{"formula": "diamond cubic Si", "sg": "Fd-3m", "case": "B on Si's site next to interstitial H, charge 0, C3v symmetry", "xc": "RPBE at r²SCAN's lattice", "length of the H–B bond at the defect center in a supercell of 64 lattice sites with single-k-point sampling [Å]": 1.326}